Simulation summary

| Formula | Space group | Case | Theory | Remark | Result |
|---|---|---|---|---|---|
| MoN₃TaW | R3 | neutral antisite molybdenum on the tantalum sublattice, 24 atoms per supercell, pure elements as reference | MS2 | doubtful: it includes the strain energy of another functional's geometry | energy of formation 1.8 eV |
| In2GaAs3 | P3m1 | (11-20) surface, 8.5 Å film | PBE | - | calculated min. direct gap 0.882 eV |